Calculations on B substituting for Sn in zinc-blende SnC (F-43m) (12.5% B) with DFT (PBE) (remark: doubtful) yield a M_tot per cell of 0.106 Bohr magnetons and a largest single-site spin moment (m_max) of 0.005 Bohr magnetons.

With DFT (PBEsol), we obtain for the (0001) surface of ilmenite-type LiTaO3 (R-3) (19.3 Å film) (remark: doubtful: it includes the strain energy of another functional's geometry) a surface formation energy of 0.36 J m⁻².

Calculations on the (010) surface of AgCuS (Cmcm) (13.5 Å film) with HSE06 hybrid DFT yield an EA of 4.35 eV.

With DFT (PBEsol), we obtain for a substitutional Mn impurity at the Ti site in tetragonal TiTaO4 (I4_1md, #109) (25% Mn) a M_tot per cell of 6.8 Bohr magnetons and a largest single-site spin moment (m_max) of 4.260 Bohr magnetons.

Calculations on the neutral Al vacancy in cubic GaAl3N4 (P-43m, #215) (32-atom cell, from the pure elements) with PET-OMat-S (machine-learned potential) yield a defect formation enthalpy ΔHf of 9.28 eV.

With DFT (PBE), we obtain for a substitutional P impurity at the C site (site 4 of 6) in trigonal TaSiC2 (P3m1, #156) (1 in 18) a DOS near EF (about ±0.4 eV) of 0.358 states/eV per atom.

Calculations on hexagonal tungsten mononitride (P6_3mc, #186) with DFT (PBE) yield a DOS near EF (about ±0.4 eV) of 0.657 states/eV per atom.

Calculations on rutile stannic oxide (001) (8.1 Å film) with r2SCAN+rVV10 (remark: doubtful: it includes the strain energy of another functional's geometry) yield a surface formation energy of 2.51 J m⁻².

Calculations on a neutral Te-on-Ga antisite defect (site 2 of 3) in trigonal InGa3TeSe3 (P3m1, #156) (under +2% of biaxial strain in the (0001) plane (on the ordered crystal's own axes), 32-atom cell) with PBE+D3(BJ) yield a mean outward relaxation of the nearest neighbours around the defect of 0.275 Å and a maximum host-atom displacement of 0.974 Å.

With DFT (PBE), we obtain for monoclinic aluminium tantalate (001) (P2/c, #13) (4.9 Å film) an ionization potential (IP) of 6.77 eV.

Calculations on a free-standing 2D crystal of Si3H with DFT (PBEsol) yield an EA of 3.79 eV.

With DFT (PBE), we obtain for tetragonal Ni2Cu (100) (I4/mmm, #139) (3.7 Å film) (remark: doubtful: it includes the strain energy of another functional's geometry) a surface formation energy of 2.47 J m⁻².

With DFT (PBE), we obtain for monoclinic WGeSi (C2/m, #12) an atomic volume of 14.6 A^3/atom.

With DFT (PBE), we obtain for a neutral Zr-on-Ti antisite defect in orthorhombic zirconium titanate (Pnc2, #30) (24-atom cell) (remark: doubtful: the result may have an error that comes from the set-up or the analysis) a mean outward relaxation of the nearest neighbours around the defect of 0.126 Å.

With LAK, we obtain for tetragonal VTaO4 (I4_1md, #109) a largest single-site spin moment (m_max) of 1.806 Bohr magnetons.

Calculations on w-boron nitride (10-10) (8.8 Å film) with RPBE (remark: doubtful: it includes the strain energy of another functional's geometry) yield a surface formation energy of 2.03 J m⁻².

Calculations on monoclinic Cu4ZnHgSi2Se8 (C2, #5) with DFT (PBEsol) (remark: doubtful: it includes the strain energy of another functional's geometry) yield a formation energy referenced to the I-4 phases of Cu2HgSiSe4 and Cu2ZnSiSe4 of 3.808 meV per atom.

Calculations on the (100) surface of beta-Sn (I41/amd) (8.7 Å film) with DFT-LDA yield a surface formation energy of 0.60 J m⁻². In the lab, Sn (I41/amd) shows a mean surface energy of 0.685 J/m² (solid-vapour, at the melting point).

With r2SCAN meta-GGA, we obtain for the neutral O vacancy (site 2 of 3) in orthorhombic CdZn2O3 (Cmc2_1, #36) (24-atom cell) a calculated maximum bandgap in the neighbourhood of the Fermi energy of 1.219 eV and a calculated occupied-unoccupied gap of 1.219 eV.

With DFT-LDA, we obtain for Sb substituting for Si (site 1 of 2) in ScSi2TaO8 (I-4m2) (1 in 6) a calculated maximum bandgap in the neighbourhood of the Fermi energy of 1.899 eV and a calculated occupied-unoccupied gap of 0.000 eV.

With DFT (PBEsol), we obtain for tetragonal perovskite BTO a unit-cell edge length a of 3.962 Å and a unit-cell edge length c of 4.061 Å. Experimentally, it has a = 3.992, c = 4.036 Å (tetragonal, bulk).

Calculations on the (10-10) surface of wurtzite GaN (P63mc) (5.5 Å film) with DFT (PBEsol) yield an ionization potential (IP) of 5.78 eV. In the lab, GaN (P63mc) shows an ionisation energy of 7.5 eV (p-type; sum of electron affinity and band gap).

Calculations on a neutral Li vacancy (13-fold site) in Li15Si4 (I-43d) (38-atom cell, Li-rich) with DFT (PBEsol) yield a defect formation enthalpy ΔHf of 1.32 eV.

Calculations on orthorhombic B3SbAs2 (010) (Imm2, #44) (20.9 Å film) with PET-OMat-S (machine-learned potential) yield a surface formation energy of 1.48 J m⁻².

With DFT (PBE), we obtain for the neutral Sr vacancy (14-fold site) in tetragonal Sr3Zr3Mg2 (P-4m2, #115) (32-atom cell) a DOS near EF (about ±0.4 eV) of 1.296 states/eV per atom.

Calculations on monoclinic Ge4SSeTe2 (P2_1/m, #11) with rev-vdW-DF2 yield a unit-cell edge length a of 8.344 Å, a cell parameter along the b axis of 4.049 Å, a unit-cell edge length c of 11.68 Å, a ρ of 5.537 g/cm³, a mean nearest-neighbour (NN) spacing of 2.665 Å and a lattice angle β of the conventional cell of 93.67 degrees.

Calculations on tetragonal dinickel boride (I4/mcm, #140) with DFT (PBE) yield a DOS near EF (about ±0.2 eV) of 0.607 states/eV per atom.

With r2SCAN meta-GGA, we obtain for a substitutional Zn impurity at the Tl site in hexagonal NaTlIn2C2 (P-6m2, #187) (1 in 4) a ΔE_sub of 1.04 eV.

With PBE+D3(BJ), we obtain for the (11-20) surface of SnPbGe2 (R3m) (6.7 Å film) a DOS near EF (about ±0.2 eV) of 0.429 states/eV per atom.

With PBE0@PBE, we obtain for orthorhombic YIn2N3 (010) (Immm, #71) (9.6 Å film) an EA of 3.02 eV.

With PET-MAD-S 1.6 (machine-learned potential), we obtain for the (001) surface of rock-salt NbC (Fm-3m) (6.7 Å film) a surface formation energy of 1.50 J m⁻². When NbC (Fm-3m) is measured, the mean surface energy is 2.35 J/m².

Calculations on a sheet of PbBrI (R3m) (1 layer) with DFT (PBE) (remark: doubtful) yield an EA of 3.80 eV.